DFT results

| Compound | Space group | Method | Result |
|---|---|---|---|
| plumbic oxide | I41/amd | DFT (r2SCAN) | mean Bader basin volume (Pb) 14.7 Å³; mean Bader basin volume (O) 16.7 Å³ |
| Zr2TiNi2Pd2As4 | Pm | DFT (r2SCAN) | mean Bader basin volume (Zr) 13.7 Å³; mean Bader basin volume (Ti) 10.5 Å³; mean Bader basin volume (Ni) 13.1 Å³; mean Bader basin volume (Pd) 18.8 Å³; mean Bader basin volume (As) 20.8 Å³ |
| LaEu3Al8 | R3m | DFT (r2SCAN) | mean Bader basin volume (La) 23.7 Å³; mean Bader basin volume (Eu) 20.6 Å³; mean Bader basin volume (Al) 22.0 Å³ |
| Cs2TlBaBr6 | P21/c | r²SCAN+rVV10 | mean Bader basin volume (Cs) 40.1 Å³; mean Bader basin volume (Tl) 24.4 Å³; mean Bader basin volume (Ba) 27.8 Å³; mean Bader basin volume (Br) 43.8 Å³ |
| La6Sb2Se3S | C2/m | r²SCAN+rVV10 | mean Bader basin volume (La) 23.8 Å³; mean Bader basin volume (Sb) 41.4 Å³; mean Bader basin volume (Se) 34.0 Å³; mean Bader basin volume (S) 30.5 Å³ |
| NbRh | Amm2 | DFT (r2SCAN) | mean Bader basin volume (Nb) 13.5 Å³; mean Bader basin volume (Rh) 18.0 Å³ |
| CaRuIn4 | Cmcm | DFT (r2SCAN) | mean Bader basin volume (Ca) 15.1 Å³; mean Bader basin volume (Ru) 23.1 Å³; mean Bader basin volume (In) 25.6 Å³ |
| KMgCrSe3 | P21/m | r²SCAN+rVV10 | mean Bader basin volume (K) 22.0 Å³; mean Bader basin volume (Mg) 6.0 Å³; mean Bader basin volume (Cr) 11.6 Å³; mean Bader basin volume (Se) 36.4 Å³ |
| Ba4AsSe2 | Cmcm | r²SCAN+rVV10 | mean Bader basin volume (Ba) 32.7 Å³; mean Bader basin volume (As) 52.2 Å³; mean Bader basin volume (Se) 42.7 Å³ |
| RbNa2ScI6 | R3 | r²SCAN+rVV10 | mean Bader basin volume (Rb) 29.7 Å³; mean Bader basin volume (Na) 10.3 Å³; mean Bader basin volume (Sc) 11.6 Å³; mean Bader basin volume (I) 54.8 Å³ |
| AgGaAl4 | P2/c | DFT (r2SCAN) | mean Bader basin volume (Ag) 21.8 Å³; mean Bader basin volume (Ga) 20.1 Å³; mean Bader basin volume (Al) 14.5 Å³ |
| Heusler Pd2TiAl | Fm-3m | DFT (r2SCAN) | mean Bader basin volume (Pd) 21.0 Å³; mean Bader basin volume (Ti) 9.7 Å³; mean Bader basin volume (Al) 8.3 Å³ |